Calculated properties

| Formula | Space group | Functional | Result |
|---|---|---|---|
| LuPtIn2 | Cmcm, No. 63 | r²SCAN | volume 21.4 Å³/atom |
| LuCo2 | I4_1/amd, No. 141 | r²SCAN | largest atomic moment 1.54 μB; magnetisation 0.60 T; size of the spin polarisation at Fermi level 66 %; lead of parallel spins over the best other order 62 meV per magnetic atom |